Simulation summary

r2SCAN+rVV10 gives the reaction InCp → In* + C5H5* (InCp = (cyclopentadienyl)indium) at a full inhibitor layer of (dimethylamino)trimethylsilane (bound by SiMe3(NMe2) → SiC5H14N* + ½ H2; 2.0 per nm²), less one molecule per cell, on clean molybdenum (110) surface (lateral cell area: 1.54 nm²) a d(In–C)_TS, shortest of 5 reacting pairs of 2.90 angstrom, a TS In–C distance (reacting, longest of 5) of 4.39 angstrom, a reacting In-Mo distance at the transition state of 4.19 angstrom and a reacting C-Mo distance at the transition state of 2.43 angstrom.
r2SCAN+rVV10 predicts that the reaction InMe3 → InMe2* + Me* (InMe3 = trimethylindium) at a full inhibitor layer of aniline (bound by aniline → C6H6N* + ½ H2; 4.5 per nm²), less one molecule per cell, on bare TiN(100) (1.78 nm² cell) (remark: its electronic state is in doubt) has a reacting In-C distance at the transition state of 2.43 angstrom, a reacting In-Ti distance at the transition state of 3.00 angstrom and a reacting C-Ti distance at the transition state of 2.34 angstrom.